Computed values

Task: estimate the PBEsol (partly with r2SCAN force constants) + T-matrix and Boltzmann transport result for an As substitutional on Ga in GaInZnO4 (space group R3m, #160) (ordered model, charge q = 0, n_def = 1×10²⁰ cm⁻³) (remark: the same calculation in r2SCAN missed its lab check; the real, disordered material conducts heat much less well).
Answer: defect contribution to the mean phonon scattering rate at 0.5 THz 0.078 ns⁻¹, defect contribution to the mean phonon scattering rate at 1 THz 1.6 ns⁻¹ and defect contribution to the mean phonon scattering rate at 1.5 THz 16 ns⁻¹

Task: estimate the r2SCAN + T-matrix and Boltzmann transport result for a Cu substitutional on Ga in α-GaN (charge state 0, 2 unpaired spins, defect concentration 1e20 cm⁻³) (remark: this method missed its lab check; leaves out scattering by the defect's spin or reorientation; rough, as its electronic state depends on the k-points).
Answer: defect contribution to the mean phonon scattering rate at 1 THz 0.28 ns⁻¹, defect contribution to the mean phonon scattering rate at 1.5 THz 1.5 ns⁻¹, defect contribution to the mean phonon scattering rate at 2 THz 5.1 ns⁻¹, defect contribution to the mean phonon scattering rate at 3 THz 31 ns⁻¹, defect contribution to the mean phonon scattering rate at 4 THz 57 ns⁻¹ and defect contribution to the mean phonon scattering rate at 6 THz 33 ns⁻¹

Q: What does HSE06 (partly with r2SCAN force constants) + T-matrix and Boltzmann transport give for a Sn substitutional on Te in ZnTe (space group F-43m, #216) (q = -2, defect density 1×10²⁰ cm⁻³, without phonon-carrier scattering) (remark: the same calculation in r2SCAN missed its lab check on dopants that give free carriers; the defect's scattering is probably a little low; the change in the bonds probably reaches beyond the atoms calculated)?
A: The defect contribution to the mean phonon scattering rate at 0.5 THz is 0.078 ns⁻¹, the defect contribution to the mean phonon scattering rate at 1 THz is 3.2 ns⁻¹, the defect contribution to the mean phonon scattering rate at 1.5 THz is 79 ns⁻¹ and the defect contribution to the mean phonon scattering rate at 2 THz is 54 ns⁻¹.